First-principles data

Ba3Cd2Bi2Sb2 (space group C2/m), (20-1) slab / r2SCAN+rVV10 / surface energy per unit area 0.51 J/m2
Li4Sn (space group R-3m), (0001) surface / r²SCAN / surface energy per unit area 0.52 J/m2